- rhombohedral FePt2Ni2 intermetallic (R3m), (11-20)-oriented surface, 6.6 Å film: r2SCAN+rVV10 work function Φ 4.7 eV
- Sr2Pd2Ga intermetallic, thin film exposing the (100) face, about 10 Å thick (on the ordered crystal's own axes), with Ca for the outermost Sr: HSE06 work function Φ 3.2 eV